First-principles data

Calculations on interstitial Ru in As2Se3 (C2/m) with r2SCAN+rVV10 (remark: this charge state isn't settled) yield a Bader charge of the Ru atom (defect charge -2) of 0.13 e and a Bader charge of the Ru atom (defect charge -4) of 0.04 e. Calculations on Y-site Ru (RuY) in C-type Y2O3 (site 8a, first coordination shell 6 × O, average site–O distance 2.28 Å) with r2SCAN meta-GGA yield a Bader charge of the Ru atom (defect charge +4) of 2.34 e, a Bader charge of the Ru atom (defect charge +3) of 2.25 e, a Bader charge of the Ru atom (defect charge +2) of 2.14 e, a Bader charge of the Ru atom (defect charge +1) of 1.85 e, a Bader charge of the Ru atom (defect charge 0) of 1.49 e and a Bader charge of the Ru atom (defect charge -1) of 1.06 e. Calculations on Hf-site Ru (RuHf) in o-HfO2 (Pca21) with r2SCAN meta-GGA yield a Bader charge of the Ru atom (defect charge +4) of 2.46 e, a Bader charge of the Ru atom (defect charge +3) of 2.30 e, a Bader charge of the Ru atom (defect charge +2) of 2.23 e, a Bader charge of the Ru atom (defect charge +1) of 2.14 e, a Bader charge of the Ru atom (defect charge 0) of 1.87 e and a Bader charge of the Ru atom (defect charge -1) of 1.55 e. With r2SCAN meta-GGA, we obtain for a Ru substitutional (RuGe) in diamond-cubic Ge a Bader charge of the Ru atom (defect charge 0) of -0.31 e and a Bader charge of the Ru atom (defect charge -1) of -0.37 e.